First-principles data

| compound | functional | result |
|---|---|---|
| C<sub>2</sub>H<sub>5</sub>* dissociation to C<sub>2</sub>H<sub>4</sub>* + H* at the (0001) surface of cobalt | rev-vdW-DF2 | r(C···H) of the scissile bond in the transition structure 1.47 Å; modulus of the imaginary harmonic frequency of the transition structure on a rigid slab 868 cm⁻¹; net Bader charge of the adsorbate at the transition state -0.36 e; zero-point energy correction to the forward activation energy -0.10 eV |
| the reaction cyclo[C(CHCH)CHCHCHCH]* + O* → cyclo[C(CHCH)CCHCHCH]* + OH* on Rh(211) | rev-vdW-DF2 | r(C···H) of the scissile bond in the transition structure 1.43 Å; length of the forming H-O bond in the transition state 1.31 Å; modulus of the imaginary harmonic frequency of the transition structure on a rigid slab 1654 cm⁻¹; net Bader charge of the adsorbate at the transition state -1.10 e; zero-point energy correction to the forward activation energy -0.21 eV |
| Mo(321): cyclo[CCHCH(O)CHCH]* → cyclo[CCCH(O)CHCH]* + H* | rev-vdW-DF2 | r(C···H) of the scissile bond in the transition structure 1.42 Å; modulus of the imaginary harmonic frequency of the transition structure on a rigid slab 788 cm⁻¹; net Bader charge of the adsorbate at the transition state -2.17 e; zero-point energy correction to the forward activation energy -0.14 eV |
| C<sub>2</sub>H<sub>5</sub>* dissociation to CH<sub>3</sub>CH* + H* at the (10-15) surface of ruthenium | rev-vdW-DF2 | r(C···H) of the scissile bond in the transition structure 1.61 Å; modulus of the imaginary harmonic frequency of the transition structure on a rigid slab 826 cm⁻¹; net Bader charge of the adsorbate at the transition state -0.30 e; zero-point energy correction to the forward activation energy -0.10 eV |